Computed values

## Ni9Ge2Sb in P4/mmm
r²SCAN results
nearest neighbours (Ni–Ge): 2.49 Å
nearest neighbours (Ni–Ni): 2.49 Å
nearest neighbours (Ni–Sb): 2.54 Å

## ScMgGa2 in P4/mmm
r²SCAN results
nearest neighbours (Mg–Ga): 2.92 Å
nearest neighbours (Sc–Ga): 2.92 Å

## Ca2PtGe3 in Fmmm
r²SCAN results
nearest neighbours (Pt–Ge): 2.41 Å
nearest neighbours (Ca–Ge): 3.20 Å

## FeSbTe in Pmn21
r²SCAN results
nearest neighbours (Fe–Sb): 2.55 Å
nearest neighbours (Fe–Te): 2.57 Å

## Ni8Pt2Ge in C2/m
r²SCAN results
nearest neighbours (Ni–Ni): 2.46 Å
nearest neighbours (Ni–Ge): 2.47 Å
nearest neighbours (Ni–Pt): 2.50 Å

## FeRh6Ir5 in Immm
r²SCAN results
nearest neighbours (Fe–Ir): 2.67 Å
nearest neighbours (Fe–Rh): 2.68 Å
nearest neighbours (Rh–Ir): 2.68 Å
nearest neighbours (Rh–Rh): 2.68 Å

## LiCa2LaTe4 in P2/m
r²SCAN+rVV10 results
nearest neighbours (Li–Te): 3.10 Å
nearest neighbours (Ca–Te): 3.13 Å
nearest neighbours (La–Te): 3.17 Å

## NbAuZn in P4/nmm
r²SCAN results
nearest neighbours (Zn–Zn): 2.66 Å
nearest neighbours (Au–Zn): 2.75 Å
nearest neighbours (Nb–Nb): 2.88 Å